compound; space group; system; theory; result
YZr4N4; I4/m; (310) surface, ending in YZr4N4 over YZr4N4; r²SCAN; "out-of-plane displacement of outer zirconium atoms (positive away from the slab centre) -0.13 Å; out-of-plane displacement of outer nitrogen atoms (positive away from the slab centre) 0.02 Å; out-of-plane displacement of outer yttrium atoms (positive away from the slab centre) 0.14 Å"
YbPo(111) surface; No. 225; terminated by a half layer of Yb over Po; r2SCAN+rVV10; out-of-plane displacement of outer ytterbium atoms (positive away from the slab centre) -0.47 Å
In2SnSe; I-42d; (101) surface, ending in half a plane of In over Se, In and Sn; r2SCAN+rVV10; out-of-plane displacement of outer indium atoms (positive away from the slab centre) -0.53 Å
La2MgCo(001) surface; No. 12; terminated by La over Mg; r²SCAN; out-of-plane displacement of outer lanthanum atoms (positive away from the slab centre) -0.11 Å
Bi3AlO6(130) surface; No. 36; terminated by O over Bi; r²SCAN; out-of-plane displacement of outer oxygen atoms (positive away from the slab centre) 0.17 Å
Cs2TlBr5(100) surface; No. 62; terminated by a half layer of Cs over Cs, 3 Br, 3 Br, a half layer of Cs and Tl; r2SCAN+rVV10; out-of-plane displacement of outer cesium atoms (positive away from the slab centre) -0.29 Å
Ba2ScO4; I4/mmm; (101) surface, ending in half a plane of O over Ba; r²SCAN; out-of-plane displacement of outer oxygen atoms (positive away from the slab centre) -0.15 Å
cementite-type Co3C(031) surface; -; terminated by C over 2 Co; r²SCAN; out-of-plane displacement of outer carbon atoms (positive away from the slab centre) -0.39 Å